Calculated properties

formula; symmetry; case; theory; E_form [eV]
NbSi4C5; P3m1; neutral C vacancy (site 5 of 5), 70-atom cell, from the pure elements; MACE-MPA-0 (machine-learned potential); 3.2
rhombohedral BaSrPdAl; R3m, no. 160; point defect Ba_Sr^{×}, 28-atom supercell, elemental reference states; SevenNet-0 (machine-learned potential); -0.1